First-principles data

- rhombohedral GeC in R-3m, No. 166, +2.4% uniaxial strain parallel to [0001]: PBEsol (remark: doubtful: the gap is so narrow that the bands may be inverted) CBM effective mass 0.28 m_0
- rhombohedral perovskite NbKO₃, pressurized to 2 GPa: PBEsol CBM effective mass 0.59 m_0